* hydrogen-doped In₂O₃ (Ia-3) containing 4.8×10²⁰ cm⁻³ of substitutional H_O (1.04% of that sublattice), host at its undoped r2SCAN lattice constants, with an ordered array of neutral impurities: r2SCAN meta-GGA (remark: the same calculation in HSE06 missed its lab check) relative shift in the optical (conductivity) effective mass caused by the spin–orbit interaction (undoped host, rigid-band model, matched electron concentration) 0.0 %
* rhombohedral lanthanum aluminate, point defect Moᵢ: DD-RSH-CAM (remark: a lower state may be missing; the guest may have taken a host atom's site; less sure for a partly filled d or f shell; r2SCAN misplaces the host's 4f levels; an unsure finite-size correction; the host's gap may be too wide; this method missed its lab check) (5+/6+) level relative to the valence band maximum 1.85 eV, (5+/6+) level's depth below the conduction band minimum 4.57 eV
* Si₂H₆/RhSi(011) (MnP-type, b < a < c setting, Si-terminated) with 8.8 Cl/nm² preadsorbed, slab area 1.58 × 10⁻¹⁴ cm² per cell: RPBE//rev-vdW-DF2 (remark: the same calculation in rev-vdW-DF2 missed its lab check on clean surfaces; an adsorbed state may be short-lived; it binds differently on the clean surface) adsorption energy difference from the bare surface (positive if weaker) 0.20 eV
* pristine (0001) facet of β-phase Si₃N₄, C atom (bonded to H and 2 C, and to N of the surface) of intact adsorbed RuCp2, surface coverage 0.67 nm⁻²: r2SCAN on r2SCAN+rVV10 geometries (remark: the surface is metastable, as it has a lower form; partly dissociated, with a bond stretched by over 18%) Bader charge on core-ionised C, counting the hole's positive charge -0.65 e
* hydroxylated m-HfO₂(-111) surface (OH coverage: 2.3 nm⁻² terminal, 2.3 nm⁻² bridging), band of the C-H stretch of CH2 bonded to Al and C (the lower in wavenumber of 2 such; one mode per cell) at the reacting site after the step O-H* + AlEt3 → O-AlEt2* + C2H6, computational cell 1.3 nm² in area: DFT (PBEsol) (remark: not checked against measurements; the product may have lower forms; rough, from few k-points) IR intensity per cell summed over both in-plane directions 97 km/mol
* the aqueous cleavage of the Si-O bond of Si(OH)3-OPO(OH)2 (a cluster model of phosphosilicate glass) by two HF, 3 further explicit waters, etchant at 1 mol/L, its parts already together, associative path: PBE0-D3(BJ)/SMD//B3LYP-D4 (remark: this method missed its lab check) ΔG‡ at 25 °C (maximum rise in G from the reactants or any prior minimum) 34.9 kJ/mol, log10 of the Eyring rate constant per bond (s⁻¹) at 25 °C and 1 M preassociated etchant 6.7
* dinickel silicide (space group Pnma), point defect Sn_Si: optB86b-vdW on r2SCAN geometries (remark: not checked against measurements) Sn impurity formation energy, referenced to bulk Sn and bulk Si 1.69 eV
* nickel monosilicide (space group Pnma), isolated 1.17 nm thick (010) slab, 7 atomic layers thick, top surface covered by an ordered chlorine overlayer at 3.5 atoms nm⁻²: RPBE on rescaled r2SCAN geometries Fermi-level DOS normalized per conductor atom 0.330 states/(eV atom)
* amorphous In-Zn oxide (In:Zn = 1:1), O atom (bonded to 1 In and 2 Zn at 1.93 to 2.07 Å), defect-free, quenched sample 7: HSE06 on r2SCAN geometries (remark: such values missed their lab check; a learned potential made the glass) ¹⁷O quadrupolar coupling constant C_Q 5.48 MHz
* amorphous In-Zn oxide (In:Zn = 1:3), H atom (neighbours In at 1.84 Å (which has 3 O), In at 1.87 Å (4 O); nearest O at 2.58 and 2.62 Å) at an O vacancy holding two H (charge 0; as two H on metals; the missing O was bonded to 3 In and 1 Zn; nearest metals In at 1.7 Å, Zn at 2.3 Å, In at 2.4 Å, In at 2.7 Å and In at 3.6 Å): r2SCAN meta-GGA (remark: such values missed their lab check, which had only other elements; a learned potential made the glass) ²H quadrupole coupling C_Q (eQV_zz/h) 0.068 MHz, asymmetry parameter η of the electric field gradient tensor 0.28
* a-InGaZnO (In:Ga:Zn = 3:2:1), O atom (bonded to 4 In; 3.63 Å from the defect) at interstitial H (charge -1; as H on metal; nearest metals Ga at 1.6 Å, Ga at 2.9 Å, In at 3.0 Å, Zn at 3.5 Å and Ga at 3.5 Å): HSE06 on r2SCAN geometries (remark: such values missed their lab check; a learned potential made the glass; usually not the lowest form at this charge) ¹⁷O quadrupolar coupling constant C_Q 3.30 MHz
* 4H-silicon carbide, Hᵢ–O_C pair, h configuration on the C sublattice, M(q = +3) = 0 μ_B, M(q = +2) = 1 μ_B: r2SCAN meta-GGA (remark: one charge is never the lowest (negative U); the pair isn't bound at some charges) mass-weighted displacement ΔQ between charge states +3 and +2 4.05 amu^½ Å, maximum displacement of any atom between the q = +3 and q = +2 geometries 0.84 angstrom